DFT results

InGaZnO4 in the amorphous state, Zn atom (bonded to 3 O and 1 H; to 4 O without the defect; 1.73 Å from the defect) at interstitial H (charge -1; as H on metal; nearest metals Zn at 1.7 Å, Zn at 1.7 Å, Zn at 2.6 Å, Zn at 2.8 Å and Zn at 3.3 Å); HSE06 on r²SCAN geometries (remark: such values missed their lab check; a learned potential made the glass; usually not the lowest form at this charge; includes a lasting rearrangement of the glass); C_Q (e²qQ/h) of ⁶⁷Zn 23.8 MHz